First-principles data

Compound	Symmetry	System	Functional	Remark	Result	measured
Ca2CuO2Br2	-	neutral vacant Ca site in a sheet, 28-atom simulation cell, with respect to the elemental phases	PBE+D4	doubtful: it includes the strain energy of another functional's geometry	formation energy 5.89 eV	-
NiPSe3	-	sheet	optB86b-vdW	not the ground state	magnetic moment 0.29 μB/atom	-
ZrSi5N8	I-4	-	DFT-HSE06	-	calculated widest gap near the Fermi level 4.596 eV; calculated gap between filled and empty levels 4.596 eV	-
ordered Hf0.5Zr0.5Si2 (100) surface	Pmma	7.3 Å thin film	PET-MAD-S 1.6 (machine-learned potential)	-	surface energy 1.73 J/m2	-
Pd2Au	Immm	neutral Pd-on-Au antisite, gold-rich, 27 atoms/cell	DFT-PBEsol	-	formation energy 0.24 eV	-
ordered Mg0.5Zn0.5GeO3	R3	substitutional F impurity at the O site (3-fold site), 1/24 substitution	r²SCAN+D3(BJ)-ATM	doubtful: it includes the strain energy of another functional's geometry	substitution energy 1.70 eV	-
ordered TiPtGe0.5Si0.5	R3m	neutral vacant Si site, 24-atom simulation cell, with respect to the elemental phases	PET-MAD-S 1.6+D3(BJ) (machine-learned potential)	-	formation energy 3.77 eV	-
In2Ga4P3Sb3	Pmm2	neutral Sb-on-In antisite, simulation box of 24 atoms	DFT-PBEsol	-	density of states within about 0.4 eV of the Fermi level 0.181 states/eV per atom	-
WB4	Immm	substitutional Mo impurity at the W site, (001)-oriented, in-plane biaxial strain of +1.5%, 1 of 6 sites doped	DFT-PBEsol	-	lattice constant a 3.002 Å; lattice constant b 5.026 Å; lattice constant c 5.751 Å; mean distance from the doped site to its 12 nearest neighbours 2.290 Å; change in volume per atom -0.048 %	-
hcp Al (0001) surface	P63/mmc	9.4 Å thin film	MS2	-	work function 4.00 eV	Al (phase not stated): work function 4.2 eV (value at 0 K)
PtNi5 (100) surface	Cmmm	7.2 Å thin film	DFT-PBE	-	work function 4.97 eV	-
zinc-blende AlP (110) surface	F-43m	11.6 Å thin film	DFT-PBE	-	electron affinity 4.49 eV	-